Computed values

HSE06 gives Mg on Si's site next to Si on C's site in 4H-SiC in P63mc (4H polytype, charge +3, spin 1/2, on the quasi-cubic site of C and the quasi-cubic site of Si, about Cs symmetry) a total spin population on the C atoms of 0.27 electrons, a total spin population on the Mg atoms of 0.14 electrons and a total spin population on the Si atoms of 0.59 electrons.
PBEsol on HSE06 geometries gives O on C's site next to Sn on C's site in C in Fd-3m (charge -1, spin 1/2, about C1 symmetry) a total spin population on the C atoms of 0.90 electrons, a total spin population on the O atoms of 0.09 electrons and a total spin population on the Sn atoms of 0.01 electrons.